First-principles data

## monoclinic NiRh₂Se₄ in C2/m
DFT-r2SCAN results
elastic constant C44: 63.0 GPa
elastic constant C55: 43.6 GPa
elastic constant C66: 29.0 GPa
elastic constant C15: -17.7 GPa
elastic constant C25: 9.6 GPa
elastic constant C35: -3.0 GPa

## hexagonal NbP in P-6m2
DFT-r2SCAN results
elastic constant C11: 278 GPa
elastic constant C12: 112 GPa
elastic constant C13: 146 GPa
elastic constant C33: 409 GPa
elastic constant C44: 184 GPa